Formula  Functional  Remark  Result
fcc Cu(100) grown on orthorhombic PdS2(001)  r2SCAN+rVV10  -  minimum distance across the interface d_min 2.29 Å; interface dipole -0.151 eV
tetragonal MnGa(001) grown on orthorhombic Sb2S3(100)  r2SCAN+rVV10  this method failed a lab check: work of separation  work of separation 2.22 J m-2
cubic Na2S(111) grown on loellingite FeAs2(010)  r2SCAN+rVV10  -  work of separation 0.302 J m-2; minimum distance across the interface d_min 2.85 Å; interface dipole -1.28 eV
P63/mmc MoS2(0001) on Pm-3m LaAlO3(110)  r2SCAN+rVV10  -  work of separation 0.422 J m-2; minimum distance across the interface d_min 2.86 Å; interface dipole 0.134 eV